Simulation summary

Q: What does HSE06 on r2SCAN geometries give for an O atom (bonded to 1 Ga and 3 Zn; 3.41 Å from the defect) at interstitial H (charge -1; as a hydroxyl; nearest metals Zn at 2.3 Å, Ga at 2.4 Å, Zn at 2.6 Å, Ga at 2.7 Å and Zn at 2.7 Å) in amorphous-phase InGaZnO4 (remark: such values missed their lab check; a learned potential made the glass; the structure isn't a minimum in HSE06; it may ionize in a larger cell; metals trap two of the electrons, and in HSE06 such forms are almost never as stable as charge +1; includes a lasting rearrangement of the glass)?
A: The ¹⁷O quadrupole coupling constant (C_Q) is 3.01 MHz.